TiSSe (P-6m2), P-6m2 order with 50% unlike pairs by GFN1-xTB (tight binding) (remark: doubtful: it relaxed to a cell whose proportions differ from the given one's by over 8%) => density of states within about 0.4 eV of the Fermi level 0.853 states/eV per atom, energy relative to the P-6m2 order with 0% unlike pairs -4.253 meV/atom
PdAu$_{4}$Cu$_{3}$Sn$_{4}$ (C2/m), P = 6 GPa by RPBE => density of states within about 0.4 eV of the Fermi level 0.313 states/eV per atom
Si$_{6}$Ge$_{3}$CSn$_{2}$ (Cm) by DFT-PBEsol => density of states within about 0.4 eV of the Fermi level 0.129 states/eV per atom
WZrS3Te (P-6m2) by PBE+D3(BJ) => density of states within about 0.4 eV of the Fermi level 0.325 states/eV per atom
TiNbN2 (P2/m), +0.8% biaxial strain in the (001) plane by DFT (LDA) => density of states within about 0.4 eV of the Fermi level 0.421 states/eV per atom, energy relative to the unstrained cell 1.994 meV/atom, mean in-plane stress, positive in tension 4.150 GPa
Ba$_{2}$YTi$_{3}$O$_{8}$ (P4/mmm), shear strain of +4.5% between the [001] and [100] directions by RPBE => density of states within about 0.4 eV of the Fermi level 0.321 states/eV per atom
Nb3MoS7Se (P3m1), +1.5% biaxial strain in the (0001) plane by PBE+D3(BJ) (remark: doubtful) => density of states within about 0.4 eV of the Fermi level 0.542 states/eV per atom
ScB$_{7}$P$_{8}$ (Pmm2) by TPSS => density of states within about 0.4 eV of the Fermi level 0.140 states/eV per atom
ordered NbW$_{0.5}$Mo$_{0.5}$S$_{4}$ (Pmm2), at the lattice parameters of Nb$_{2}$WMoSe$_{8}$ by DFT-PBEsol (remark: doubtful: the average over energy may be far from the value at the Fermi level itself, and can even change the other way) => density of states within about 0.4 eV of the Fermi level 0.415 states/eV per atom
Ta$_{5}$NbC$_{6}$ (Pmmm) by DFT (LDA) => density of states within about 0.4 eV of the Fermi level 0.311 states/eV per atom
ordered Al$_{0.5}$In$_{0.5}$BSb$_{2}$ (P-4m2) by DFT-PBE => density of states within about 0.4 eV of the Fermi level 0.137 states/eV per atom
ZrPt$_{7}$Si$_{8}$ (Pm) by DFT-PBEsol => density of states within about 0.4 eV of the Fermi level 0.340 states/eV per atom